Simulation summary

NbAlRu (Pmma) | DFT-PBEsol | density of states within about 0.4 eV of the Fermi level: 0.678 states/eV per atom | shear modulus (Hill average): 77.23 GPa | Young's modulus (Hill average): 203.6 GPa | Poisson's ratio (Hill average): 0.318 | longitudinal speed of sound in a polycrystal: 6.007 km/s | transverse speed of sound in a polycrystal: 3.104 km/s
tetragonal Mn5B3 (I4/mcm, tetragonal) | DFT-PBEsol | density of states within about 0.4 eV of the Fermi level: 0.865 states/eV per atom | spin polarisation near the Fermi level: 31.38 % | shear modulus (Hill average): 176.1 GPa | Young's modulus (Hill average): 437.8 GPa | elastic constant C11: 519.7 GPa | elastic constant C12: 135.6 GPa
Zr3WSe8 (R-3m) | rVV10 | density of states within about 0.4 eV of the Fermi level: 0.458 states/eV per atom | shear modulus (Hill average): 16.36 GPa | Young's modulus (Hill average): 42.73 GPa | elastic constant C11: 104.3 GPa | elastic constant C12: 22.50 GPa | elastic constant C13: 13.98 GPa
Pt3Pd2In (Fddd), -3% biaxial strain in the (001) plane | vdW-DF2 | density of states within about 0.4 eV of the Fermi level: 0.823 states/eV per atom
trigonal V6TeSe (P-3, trigonal) | MS0 | density of states within about 0.4 eV of the Fermi level: 0.607 states/eV per atom
HfTa3Nb3C7 (R3m) | GAM | density of states within about 0.4 eV of the Fermi level: 0.320 states/eV per atom
orthorhombic OsUB4 (Cmmm, orthorhombic) | DFT-PBEsol (remark: doubtful: the average over energy may be far from the value at the Fermi level itself, and can even change the other way) | density of states within about 0.4 eV of the Fermi level: 0.863 states/eV per atom
monoclinic Ru3Ba2O8 (C2/m, monoclinic), ε_biax = -1.2% in the (001) plane | DFT-PBEsol | density of states within about 0.4 eV of the Fermi level: 0.646 states/eV per atom | energy relative to the unstrained cell: 1.419 meV/atom | mean in-plane stress, positive in tension: -1.187 GPa
CsTlRuBr6 (I-4m2) | N12 | density of states within about 0.4 eV of the Fermi level: 0.491 states/eV per atom | spin polarisation near the Fermi level: -79.66 % | largest spin moment on one atom: 1.352 μB
rhombohedral In3La4 (R-3, rhombohedral) | DFT-HSE06 | density of states within about 0.4 eV of the Fermi level: 0.794 states/eV per atom
hexagonal ReTa3S8 (P-6m2, hexagonal), ε_biax = +3% in the (0001) plane | DFT (LDA) | density of states within about 0.4 eV of the Fermi level: 0.622 states/eV per atom
rhombohedral Sb4S3 (R-3m, rhombohedral) | rev-vdW-DF2 | density of states within about 0.4 eV of the Fermi level: 0.132 states/eV per atom
cubic NiSe2 (Pa-3, cubic) | DFT (LDA) | density of states within about 0.4 eV of the Fermi level: 0.636 states/eV per atom
tetragonal ZrHf5Sc2N8 (I4/mmm, tetragonal), pressure: 6 GPa | DFT-HSE06 | density of states within about 0.4 eV of the Fermi level: 0.229 states/eV per atom
HfTa2AlC4 (P1) | optB88-vdW | density of states within about 0.4 eV of the Fermi level: 0.182 states/eV per atom
orthorhombic Fe5Pt6Co (Cmmm, orthorhombic), pressure: 10 GPa | DFT-PBEsol | density of states within about 0.4 eV of the Fermi level: 0.844 states/eV per atom | spin polarisation near the Fermi level: -30.70 % | largest spin moment on one atom: 2.856 μB
hexagonal ScB2N3 (P-6m2, hexagonal) | DFT-r2SCAN | density of states within about 0.4 eV of the Fermi level: 0.400 states/eV per atom
orthorhombic VO2 (Pbcn, orthorhombic) | DFT-r2SCAN | density of states within about 0.4 eV of the Fermi level: 0.339 states/eV per atom | spin polarisation near the Fermi level: 99.96 % | largest spin moment on one atom: 1.141 μB
HfZr3Mo2Si4 (Amm2) | DFT-r2SCAN | density of states within about 0.4 eV of the Fermi level: 0.357 states/eV per atom
orthorhombic SnNbS4 (Pmmn, orthorhombic) | r2SCAN+D3(BJ) | density of states within about 0.4 eV of the Fermi level: 0.359 states/eV per atom
orthorhombic TiTa4Hf3Si4 (Amm2, orthorhombic), ε_biax = +1% in the (001) plane | r2SCAN-L | density of states within about 0.4 eV of the Fermi level: 0.533 states/eV per atom
trigonal W3TiS7Se (P3m1, trigonal) | r2SCAN+D3(BJ) | density of states within about 0.4 eV of the Fermi level: 0.158 states/eV per atom
tetragonal Ti2Pr2O5S2 (I4/mmm, tetragonal) | DFT-PBEsol | density of states within about 0.4 eV of the Fermi level: 1.157 states/eV per atom | spin polarisation near the Fermi level: 90.51 % | largest spin moment on one atom: 1.810 μB
CuAuLi8 (I41/a), +1% biaxial strain in the (001) plane, other dimensions held | DFT-PBEsol | density of states within about 0.4 eV of the Fermi level: 0.373 states/eV per atom | energy relative to the unstrained cell: 0.580 meV/atom | mean in-plane stress, positive in tension: 0.570 GPa
orthorhombic FeV15 (Cmmm, orthorhombic), pressure: 8 GPa | MS0 | density of states within about 0.4 eV of the Fermi level: 1.379 states/eV per atom
Mo7Co6 (R-3m), +4.5% uniaxial strain along [1-100], other dimensions held | DFT-r2SCAN | density of states within about 0.4 eV of the Fermi level: 1.020 states/eV per atom | energy relative to the unstrained cell: 32.72 meV/atom | uniaxial stress, positive in tension: 17.30 GPa
tetragonal Nb5BaO8 (P4/m, tetragonal) | r2SCAN-L | density of states within about 0.4 eV of the Fermi level: 0.182 states/eV per atom
monoclinic Mn6WMo2Si3 (C2/m, monoclinic) | DFT-HSE06 | density of states within about 0.4 eV of the Fermi level: 0.150 states/eV per atom
G-phase Al12Mn, +0.75% [111] uniaxial strain | MS-PBEl | density of states within about 0.4 eV of the Fermi level: 0.272 states/eV per atom
tetragonal Pd5Ti2Zr (P4/mmm, tetragonal) | DFT-PBEsol | density of states within about 0.4 eV of the Fermi level: 0.708 states/eV per atom | energy relative to the Imm2 order: -7.561 meV/atom
tetragonal Ni2RuTi2Si5 (I4mm, tetragonal), I4mm ordering, 56% unlike pairs | r2SCAN+rVV10 | density of states within about 0.4 eV of the Fermi level: 0.441 states/eV per atom | energy relative to the P4/mmm order: 11.95 meV/atom
triclinic Hg2GeSiAs4 (P1, triclinic) | HLE17 | density of states within about 0.4 eV of the Fermi level: 0.224 states/eV per atom